First-principles data

According to PBE+D3(BJ), BiSbTe$_{3}$ (P2/m) (uniaxial strain ∥ [010]: +1%) has a cell parameter a of 7.470 Å, a unit-cell parameter b of 4.351 Å, a cell parameter along the c axis of 10.41 Å, a density of 7.183 g/cm^3, an average nearest-neighbor distance of 3.043 Å and a smallest first-neighbour distance of tellurium of 2.990 Å.